Calculations on interstitial Si in beta-CdP2 [P43212] with DFT-r2SCAN yield a binding energy of one added Si atom of -2.99 eV, a volume that one added Si atom takes up of 24.9 Å³ and a change of the cell's net moment with one Si atom added of 0.00 μB.

Calculations on the Siᵢ defect in CGa₂V₃ [P4₁32] with DFT-r2SCAN (remark: with one C atom pushed out of its site) yield a binding energy of one added Si atom of -4.83 eV and a volume that one added Si atom takes up of 22.4 Å³.

With DFT-r2SCAN, we obtain for interstitial Si in Ta4Nb2C5 [C2/m] a binding energy of one added Si atom of -3.50 eV, a volume that one added Si atom takes up of 14.3 Å³ and a change of the cell's net moment with one Si atom added of 0.00 μB.

With DFT-r2SCAN, we obtain for the Siᵢ defect in Ge₃Ru₂ [P4̄c2] (remark: may include the filling of a band) a binding energy of one added Si atom of -2.83 eV.

Calculations on the Siᵢ defect in C₂Hf₃N [P3̄m1] with DFT-r2SCAN (remark: with one N atom pushed out of its site) yield a binding energy of one added Si atom of -7.20 eV and a volume that one added Si atom takes up of 22.5 Å³.

Calculations on interstitial Si in NbGeSb [P4/nmm] with DFT-r2SCAN yield a binding energy of one added Si atom of -4.57 eV, a volume that one added Si atom takes up of 20.4 Å³ and a change of the cell's net moment with one Si atom added of 0.00 μB.

With DFT-r2SCAN, we obtain for the Siᵢ defect in GaN₂Ti₃ [P6₃/mmc] a binding energy of one added Si atom of -1.41 eV, a volume that one added Si atom takes up of 8.0 Å³ and a change of the cell's net moment with one Si atom added of 0.00 μB.